Calculated properties

With PW6B95-D3(BJ)//ωB97X-D3(BJ), we obtain for gaseous MoBrCl3 (remark: the singlet is spin-contaminated, so the true gap may be twice this) an energy of the singlet relative to the triplet of 32.1 kJ/mol.

With PW6B95-D3(BJ)//ωB97X-D3(BJ), we obtain for gaseous Mo(SiH3O)(acac)2(OH) (acac: acetylacetonate) (remark: the singlet is spin-contaminated, so the true gap may be twice this) an energy of the singlet relative to the triplet of 31.0 kJ/mol.